r2SCAN meta-GGA predicts that Al9Ir3Y2 [Cmcm] has a volume of 17 Å³ per atom.
r2SCAN meta-GGA predicts that NaPd3 [R-3m] has a density of 8.06 g/cm³, an energy above competing phases of 61 meV/atom, a cohesive energy of 3.41 eV/atom and a states at Fermi level of 0.67 per eV per atom.